Calculated properties

Compound; Symmetry; System; Theory; Remark; Result
transition state 3 in the aqueous-phase Ge–O scission of the GeO2 model cluster Ge(OH)3-OGe(OH)3 by HF; -; "6 further explicit waters, etchant at 1 mol/L, associative path; at this point: Ge-O breaks"; B3LYP-D4/C-PCM; -; "internuclear distance of the scissile Ge–O bond to the leaving group 2.754 Å; magnitude of the unstable-mode frequency 35 cm⁻¹"
clean Rh(111); -; ordered monolayer of the sulfonic acid C18H38O3S (R-SO3H → RSO3* + ½ H2, R = octadecyl), packing density 4.6 molecules/nm², 2 per supercell; rev-vdW-DF2; not checked against measurements; "energy of reaction per attached molecule starting from the unfunctionalised substrate and the gas (negative if downhill) -2.60 eV; grafting energy per unit area from the vapour onto the ungrafted surface (negative = favourable) -11.9 eV/nm²; surface work function prior to functionalisation 5.46 eV"
amorphous InGaO_x (In/Ga = 1/5); -; O atom (bonded to 1 In and 2 Ga at 1.88 to 2.01 Å), defect-free, melt-quenched sample 7; LAK on r2SCAN geometries; "such values missed their lab check; a learned potential made the glass"; ¹⁷O quadrupole coupling C_Q (eQV_zz/h) 4.69 MHz
bare tetragonal SrTiO3(001), SrO-ended; -; ordered monolayer of the thiol C4H10S (R-SH → RS* + H*, R = butyl, H* on a surface anion); BEEF-vdW on rev-vdW-DF2 geometries; "this kind of calculation missed its lab check; at one density or more, protons moved, so the layer isn't quite the equation's product"; packing density with the lower energy per molecule (3.3 vs. 4.95) 3.30 molecules/nm²
regular Si-Si bond with added H and OH near the interface of SiO2 on Si(001) (model 3); -; 1.6 Å deep in Si, measured from interface 1; TASK; "one site in one model; one charge is only metastable; a lower structure may be missing; its depth differs with its charge; the same calculation in HSE06 missed its lab check"; E_t − E_v (+2/0), Si -0.26 eV
reaction Ti(N(CH3)2)Cl* → Ti(N(CH3)2)* + Cl* on Si/Ti-terminated Ti5Si3(0001); -; -; harmonic transition-state theory on optB88-vdW//rev-vdW-DF2; "the same calculation in rev-vdW-DF2 missed its lab check on barriers; the program warned about an electronic state"; "log₁₀ of the forward rate constant k_f (s⁻¹) at 200 °C 8.3; log₁₀ of the forward rate constant k_f (s⁻¹) at 300 °C 9.1; log₁₀ of the forward rate constant k_f (s⁻¹) at 400 °C 9.6; log10 of the reverse rate constant in s⁻¹ at 300 °C, per site at unit coverages 6.7"
disilicon dinitride oxide; #36; B_Si-P_Si associate, global-minimum configuration found for each charge state; r2SCAN; "the pair may not be bound; not checked against measurements"; "(2-/0) transition level above the valence band 4.55 eV; dε(0/-2)/dP, referenced to the VBM 30 meV/GPa; pressure coefficient of the (0/-2) transition level relative to the conduction band, as depth below the CBM 36 meV/GPa"
TiSi2; Cmcm; P trapped at a vacancy of Ti, P next to 8 Si; r2SCAN; -; "lowest of the three local vibrational mode energies of P (host atoms fixed) 28 meV; energy quantum of the second-highest of the three localised phosphorus vibrations with the host held fixed 28 meV; highest of the three localised-mode energies of phosphorus (frozen host) 43 meV"
conversion of surface-bound H2O to surface-bound OH and one H adatom on Ir(111) with acac preadsorbed at an areal density of 3.1 nm⁻²; -; 1.61 nm² cell, acac: acetylacetonate; harmonic transition-state theory on rev-vdW-DF2; "this method missed its lab check on clean surfaces' barriers; the layer has a lower arrangement that the search missed; the barrier may be too high, as the path starts above the reactants' lowest state; counts from the reactant's rearranged layer; the top may be too high, as its layer is in a higher form than the reactant's; the search may have missed a lower arrangement of the layer; any barrier to entering the layer is left out"; log10 of the reactive uptake coefficient at 300 °C, excluding site blocking by the layer -3.0
Mo3Al; #223; Cr3Si-type, uniaxial tension along [110], other stress components relaxed; r2SCAN; -; "d_min(Mo–Al) at peak stress (neighbor pairs of the unstrained lattice) 2.7 Å; maximum Mo–Al bond length at peak stress (bonds as defined in the unstrained crystal) 3.23 Å; min. Mo-Mo distance at max. stress (neighbors defined at zero strain) 2.39 Å; longest Mo–Mo bond length at peak stress (bonds as defined in the unstrained crystal) 2.85 Å"
γ-InSe:Br (R3m) with 2% of Se replaced by Br (3.4 × 10^20 cm^-3); -; bulk layered compound, periodically repeated neutral dopant, 3-fold In-coordinated site in the top half of its layer along z, undoped r2SCAN+rVV10 lattice parameters, site symmetry 3m, scalar-relativistic; LAK on r2SCAN+rVV10 geometries; "not checked against measurements; another form is close in energy, and other methods may prefer it"; "Fermi energy measured from the bottom of the conduction band for rigid filling of the undoped host bands with as many electrons 0.608 eV; rigid-band density of states at the Fermi level of the undoped host at the same electron concentration 4e+21 per eV per cm³"
Si3H8* → SiH3SiHSiH3* + H* step on Si-terminated CoSi2(111) at an acetylacetonate (acac) precoverage of 3.4 nm⁻²; -; 1.49 nm² cell, acac: acetylacetonate; rev-vdW-DF2; "this method missed its lab check on clean surfaces' barriers; the layer has a lower arrangement that the search missed; the barrier may be too high, as the path starts above the reactants' lowest state; the surface itself rearranges; the layer rearranges into a higher form than its reference, and a lower one may exist; the barrier may be too low, as DFT didn't follow the whole path"; "activation barrier relative to the adsorbed reactant 0.93 eV; transition-state level on the energy profile, with the gas-phase reactant as zero 0.58 eV"
Ni2Al3; #164; P bound to the Ni vacancy, P coordinated by 8 Al and 3 Ni, vacancy formation energy included, P referenced to P2 gas and removed Ni to elemental Ni; r2SCAN; not checked against measurements; "E_sol (no ZPE) 1.08 eV; dissolution energy including zero-point vibrational energy 1.09 eV"
reaction Ru(acac)2(CO)2* + O* → Ru(acac)(CO)2* + CH3C(O)2CHC(CH3)O* on Ru(10-15) precovered with 5.9 O per nm²; -; 1.69 nm² cell, acac: acetylacetonate; r2SCAN+rVV10//rev-vdW-DF2; "the same calculation in rev-vdW-DF2 missed its lab check on clean surfaces' barriers; the layer rearranges into a higher form than its reference, and a lower one may exist; the barrier may be too high, as the path starts above the reactants' lowest state; the saddle has no imaginary mode on a rigid slab; the search may have missed a lower arrangement of the layer; DFT didn't follow the whole path"; activation barrier from reactants adsorbed at infinite separation 2.38 eV
t-HfO2 (space group P42/nmc) with 3.12% Sr on cation sites, 1.56% compensating V_O and 1.56% uncompensated V_O, each per O site; -; fully relaxed, single Hf31SrO62 SQS; PBEsol; "not checked against measurements; the tetragonal cell is distorted, and is tetragonal only on average"; orientationally averaged ε_∞ 5.28
outward transport of nitrogen atoms at the Al3Ta (110) facet terminated by aluminum; -; 3 N adatoms per cell (4.3 nm⁻²), the most weakly bound one resurfacing from its preferred site at most 2.15 Å deep to its preferred surface site while the rest remain adsorbed; RPBE on rescaled rev-vdW-DF2 geometries; not checked against measurements; overall classical barrier height (ZPE excluded) 1.00 eV